Relaxed structures from a DFT study of F on O's site next to Zr on La's site in La2O3 (P-3m1)

They can include metastable forms and reference structures, such as a clean host or a free molecule. Learned potentials proposed many of the starting structures, and made any amorphous part.

A periodic cell (FLa47O71Zr, charge +1, net moment 1 μB), relaxed in r2SCAN:
120
Lattice="0 13.632 0 11.8057 -6.816 0 0 -6.816 -12.2535" pbc="T T T"
O 5.863 -7.96 -11.378
O 9.843 -7.857 -11.397
O 3.927 -4.566 -11.374
O 7.909 -4.579 -11.42
O 5.917 -1.135 -11.383
O 3.948 2.214 -11.392
O 7.865 2.315 -11.358
O 1.927 5.697 -11.374
O 0.006 -4.527 -11.334
O 1.983 -1.162 -11.336
O 9.833 -1.096 -11.334
O 0.013 2.257 -11.336
La 11.793 -9.06 -10.694
La 7.866 -9.041 -10.719
La 1.963 -5.687 -10.695
La 5.902 -5.678 -10.705
La 9.866 -5.632 -10.68
La 3.959 -2.291 -10.698
La 7.871 -2.287 -10.711
La 11.798 -2.278 -10.656
La 5.92 1.139 -10.71
La 9.83 1.17 -10.676
La 3.89 4.495 -10.747
La 1.986 1.117 -10.648
O 9.825 -10.163 -9.193
O 3.907 -6.816 -9.166
O 7.828 -6.787 -9.2
O 5.93 -3.423 -9.249
O 9.842 -3.433 -9.25
O 0.008 0.016 -9.186
O 3.952 -0.007 -9.177
O 7.843 0.008 -9.195
O 1.996 3.373 -9.195
O 5.856 3.41 -9.205
O 0.011 6.807 -9.184
O 2.003 -3.407 -9.127
La 9.828 -7.958 -7.672
La 7.839 -4.564 -7.676
La 1.996 -1.169 -7.655
La 5.937 -1.106 -7.691
La 9.839 -1.147 -7.709
La 3.944 2.273 -7.671
La 7.87 2.298 -7.677
La 11.801 2.273 -7.674
La 1.962 5.679 -7.674
La 5.844 5.707 -7.703
La 3.878 -4.538 -7.628
La 0.018 2.226 -7.645
O 11.797 -2.312 -7.054
O 9.825 1.124 -7.055
O 9.824 -5.688 -7.019
O 5.845 -5.646 -6.985
O 0.008 -2.257 -7.008
O 3.989 -2.259 -6.98
O 7.874 -2.296 -7.045
O 1.99 1.086 -6.985
O 5.924 1.162 -7.001
O 3.928 4.534 -7.009
O 7.819 4.579 -7.031
O 1.935 7.948 -6.978
O 9.829 -1.146 -5.289
O 1.966 5.654 -5.253
O 9.824 -7.98 -5.223
O 7.851 -4.566 -5.229
O 5.966 -1.099 -5.228
O 0.013 2.198 -5.21
O 3.935 2.27 -5.211
O 7.92 2.307 -5.215
O 11.741 2.28 -5.245
O 5.843 5.728 -5.222
O 3.846 -4.503 -5.103
O 1.983 -1.212 -5.136
La 11.798 -9.093 -4.568
La 9.819 -5.696 -4.568
La 7.903 -2.303 -4.578
La 11.797 -2.301 -4.582
La 4.055 -2.211 -4.561
La 9.848 1.061 -4.587
La 5.929 1.183 -4.561
La 3.907 4.541 -4.568
La 7.779 4.601 -4.614
La 5.854 -5.638 -4.541
La 1.997 1.104 -4.54
La 1.863 7.901 -4.507
F 9.706 3.543 -3.156
O 0.005 6.608 -3.205
O 5.95 -3.363 -3.107
O 9.835 -3.4 -3.096
O 3.986 0.012 -3.098
O 5.941 3.416 -3.091
O 7.877 6.81 -3.053
O 11.754 -6.905 -2.996
O 7.974 0.067 -3.024
O 1.958 3.385 -3.033
O 3.852 6.809 -2.996
O 1.508 9.974 -2.783
La 7.858 -4.489 -1.551
La 5.911 -1.129 -1.561
La 9.903 -1.041 -1.571
La 3.927 2.241 -1.553
La 5.894 5.683 -1.557
La 1.886 -1.214 -1.511
La 0.003 2.277 -1.542
La 7.897 2.257 -1.546
La 1.965 5.62 -1.55
La 9.795 5.771 -1.515
La 3.848 9.048 -1.523
Zr 0.264 9.218 -1.212
O 10.166 1.386 -1.087
O 3.937 -2.279 -0.994
O 9.823 -5.634 -0.868
O 11.784 -2.28 -0.87
O 7.907 -2.218 -0.908
O 1.952 1.089 -0.916
O 5.934 1.151 -0.911
O 11.625 4.395 -0.895
O 3.95 4.512 -0.898
O 7.882 4.528 -0.916
O 1.796 7.882 -0.876
O 5.886 7.977 -0.935

A periodic cell (FLa47O71Zr), relaxed in r2SCAN:
120
Lattice="0 13.632 0 11.8057 -6.816 0 0 -6.816 -12.2535" pbc="T T T"
O 5.888 -7.916 -11.358
O 9.861 -7.939 -11.384
O 1.926 -1.185 -11.351
O 0.019 2.222 -11.389
O 3.903 -4.563 -11.342
O 7.887 -4.506 -11.331
O 10.064 -0.998 -11.331
O 3.948 2.253 -11.305
O 8.057 2.387 -11.344
O 1.962 5.698 -11.338
O 11.509 -11.587 -11.181
O 5.867 -1.151 -11.23
Zr 9.533 0.977 -11.063
La 7.958 -2.162 -10.77
La 6.025 1.162 -10.752
La 11.735 -9.194 -10.693
La 7.872 -9.01 -10.701
La 1.926 -5.662 -10.716
La 9.838 -5.677 -10.71
La 5.912 -5.644 -10.698
La 3.909 -2.287 -10.693
La 1.985 1.08 -10.703
La 0.055 4.447 -10.739
La 3.951 4.542 -10.695
O 8.312 0.239 -9.48
O 7.882 -6.784 -9.207
O 1.866 -3.464 -9.222
O 9.908 -3.331 -9.246
O 1.971 3.418 -9.192
O 5.99 3.441 -9.238
O 3.913 -6.831 -9.147
O 5.83 -3.443 -9.133
O 3.864 -0.054 -9.131
O 0.002 0.012 -9.143
F 0.161 6.682 -9.091
O 9.853 -9.982 -9.027
La 7.977 2.333 -7.757
La 9.851 -7.915 -7.659
La 3.917 -4.59 -7.692
La 7.842 -4.511 -7.714
La 5.784 -1.2 -7.708
La 1.937 -1.101 -7.673
La 9.847 -1.129 -7.699
La 3.988 2.231 -7.724
La 0.018 2.291 -7.684
La 11.799 2.359 -7.671
La 5.934 5.684 -7.674
La 2.066 5.625 -7.637
O 5.996 1.095 -7.171
O 7.859 -2.199 -7.129
O 5.907 -5.679 -7.026
O 9.827 -5.598 -7.027
O 0.009 -2.252 -6.951
O 3.875 -2.307 -7.025
O 9.906 1.134 -7.026
O 1.988 1.162 -7.023
O 4.001 4.497 -7.021
O 0.015 4.579 -7.033
O 7.877 4.572 -6.989
O 1.921 7.919 -7.041
O 3.914 -4.566 -5.255
O 7.848 -4.494 -5.262
O 5.857 -1.148 -5.291
O 9.828 -1.145 -5.264
O 3.996 2.236 -5.282
O 7.903 2.272 -5.294
O 9.843 -7.906 -5.183
O 1.968 -1.11 -5.209
O 0.021 2.29 -5.234
O 2.021 5.645 -5.225
O 5.917 5.691 -5.226
O 0.016 9.107 -5.21
La 5.891 -5.674 -4.568
La 9.828 -5.623 -4.592
La 3.911 -2.296 -4.567
La 7.847 -2.243 -4.593
La 5.959 1.131 -4.635
La 9.85 1.143 -4.591
La 2.003 1.155 -4.581
La 7.88 4.534 -4.567
La 0.002 4.561 -4.587
La 1.969 7.927 -4.58
La 11.802 -9.068 -4.529
La 3.999 4.516 -4.541
O 5.866 -3.382 -3.097
O 9.842 -3.395 -3.101
O 7.837 -0.01 -3.128
O 2.037 3.387 -3.055
O 5.929 3.364 -3.117
O 9.826 3.38 -3.099
O 0.011 6.767 -3.084
O 3.956 6.83 -3.066
O 1.985 10.224 -3.059
O 0.024 0.037 -3.028
O 3.925 0.015 -3.024
O 7.845 6.857 -3.041
La 7.863 -4.572 -1.563
La 9.848 -1.169 -1.564
La 5.883 -1.128 -1.559
La 0.009 2.243 -1.58
La 11.804 2.247 -1.58
La 3.953 2.275 -1.551
La 7.878 2.252 -1.564
La 9.804 5.726 -1.559
La 1.959 -1.12 -1.547
La 1.989 5.642 -1.541
La 5.992 5.757 -1.469
La 3.898 9.1 -1.545
O 9.898 -5.617 -0.946
O 3.919 -2.262 -0.87
O 7.858 -2.25 -0.921
O 5.909 1.147 -0.877
O 9.84 1.111 -0.918
O 0 4.473 -0.875
O 7.902 4.463 -0.91
O 3.986 4.557 -0.883
O 1.963 7.912 -0.897
O 5.836 8.041 -0.879
O 0 11.329 -0.931
O 1.952 1.162 -0.845
